DFT results

Within r²SCAN+rVV10, a free-standing (111) film of 4 cation layers cut from polar orthorhombic (Pca21) HfO2 (polar axis c, 1×2 cell, with 1 × (O²⁻ added on the positive face and O²⁻ taken off on the negative face) per 90 Å² cell) (remark: not checked against measurements; the k-mesh can miss a band edge) is found to have an EA (bulk band edge, positive polar face) of 2.66 eV and a bulk-referenced electron affinity (negative polarization face) of 2.30 eV.
Within harmonic transition-state theory on optB88-vdW//rev-vdW-DF2, the reaction Al(CH3CH(CH2)CH3)2I* → Al(CH3CH(CH2)CH3)I* + CH3CH(CH2)CH3* on Al-terminated θ-CuAl2(001) (remark: the same calculation in rev-vdW-DF2 missed its lab check on barriers; an earlier saddle may be higher; no saddle was found on the path) is found to have a log10 of the forward rate constant in s⁻¹ at 200 °C of 10.4, a log10 of the forward rate constant in s⁻¹ at 300 °C of 11.0, a log10 of the forward rate constant in s⁻¹ at 400 °C of 11.4, a log₁₀(k_−1/s⁻¹), reverse step, per site with θ = 1 for each reacting adsorbate, T = 300 °C of 9.4 and a common logarithm of the reaction probability per molecule striking the surface from the gas at 300 °C of 0.0.
Within r²SCAN+rVV10, tetragonal P42/nmc Hf₀.₅Zr₀.₅O₂ with Gd substituting 6.25% of the cation sites and charge-compensating vacancies on 1.56% of the O sites (clamped to the polar phase's (111) plane at +2% biaxial strain, in its own lowest orientation, one quasi-random Hf15Zr15Gd2O63 cell) (remark: the tetragonal cell is distorted, and is tetragonal only on average) is found to have an effective coordination number (ECN) of O of 3.3 and a mean bond length at O sites of 2.145 angstrom.
An O atom (neighbours Ga at 1.92 Å (which has 5 O), Zn at 1.98 Å (5 O), Zn at 2.02 Å (4 O), In at 2.24 Å (6 O)) in amorphous InGaZnO4 (defect-free, quenched sample 7, rearranged to a lower form, 1 eV broadening, energy scale calibrated to ZnO's measured peak) was studied in r²SCAN with half a core hole (remark: such values missed their lab check; a learned potential made the glass), where its leading-edge position of the O K-edge XAS at σ_abs = 0.25 Mb equals 531.92 eV, its centroid energy of the O K-edge absorption spectrum between 528 and 548 eV equals 539.04 eV, its 1st peak energy in O K-XANES (of 3 peaks) equals 534.9 eV, its O K-edge NEXAFS peak energy (2nd peak out of 3) equals 538.2 eV and its O K-edge absorption peak energy (3rd of 3 peaks) equals 541.8 eV.
Within r²SCAN+rVV10, the etch step (*O)2Si(CH3)2 + HF(g) + H2O(g) → (*O)SiF(CH3)2 + *OH + H2O(g) (HF breaking the Si-O back bond, with H2O as the proton's relay) on amorphous SiO2 with 4.1 Si-CH3 per nm² (at the Si that starts bonded to O at 1.64, O at 1.65, C at 1.84 and C at 1.85 Å, whose 1.65 Å bond breaks, 1.45 nm² cell) (remark: one patch of a glass that a learned potential made; one site of one small amorphous model) is found to have a ZPE correction to the transition-state energy relative to the separated reactants of 0.12 eV.
Within HSE06, F_i defect in amorphous Ga-Zn oxide, cation ratio Ga:Zn = 1:2 (at a site where it rests at charge -1 as a fluoride ion, with F bonded to Zn at 2.03 Å, Zn at 2.04 Å, Zn at 2.20 Å, Fermi level at the conduction band minimum, against ½F2) (remark: a learned potential made the glass; not checked against measurements; one site in one model) is found to have a defect formation energy E^f[X^q] for q = -1 of -3.83 eV.
Ti(NH3)CpCl3 adsorbed on N/Ti-terminated TiN(100) was studied in rev-vdW-DF2, where its q_Bader(ads) equals -0.76 e, its ΔΦ upon adsorption (1 adsorbate per 1.34 nm²) equals 0.10 eV and its highest harmonic wavenumber of the adsorbate equals 3431 cm⁻¹.
the reaction CHNH₂* → CNH₂* + H* on Ru/Si-terminated CsCl-type RuSi(110) was studied in r²SCAN+rVV10//rev-vdW-DF2 (remark: not checked against measurements), where its reaction energy at infinite separation of the adsorbed species equals -0.01 eV.